Computed values

When BAl2P3 in I-4m2 is calculated with DFT-PBEsol (remark: without LO-TO splitting), the highest optical phonon frequency at Γ is 639 1/cm.
We ran DFT (LDA) on TiWMoNi in F-43m (remark: without LO-TO splitting) and found that its highest optical phonon frequency at Γ is 258 1/cm.
When O3-NaScO2 in R-3m, #166 (at 4 GPa) is calculated with mBJ, the computed electronic band gap is 5.62 eV.
We ran DFT-PBEsol on dolomite-type MgCdC2O6 in R-3 and found that its bulk modulus is 109 GPa.